DFT results

1. Rh3Sn (space group I4/mmm, no. 139): HSE06 wavenumber of the lowest-lying optical phonon at the Brillouin zone centre (negative if imaginary) 117.8 cm^-1
2. Mo3N2 (space group R-3c): PBEsol wavenumber of the lowest-lying optical phonon at the Brillouin zone centre (negative if imaginary) 142.2 cm^-1, 300 K lattice-scattering resistivity in the basal plane 32.26 μΩ·cm, ρc (phonon-limited, 300 K) 54.44 μΩ·cm, electron-phonon coupling strength λ 0.674, electronic MFP λe (T = 300 K) 3.206 nm
3. BiFO (space group R-3m, no. 166): r²SCAN wavenumber of the lowest-lying optical phonon at the Brillouin zone centre (negative if imaginary) 52.63 cm^-1
4. MgLaY (space group Cmcm): PET-MAD-S 1.6 (machine-learned potential) wavenumber of the lowest-lying optical phonon at the Brillouin zone centre (negative if imaginary) 57.66 cm^-1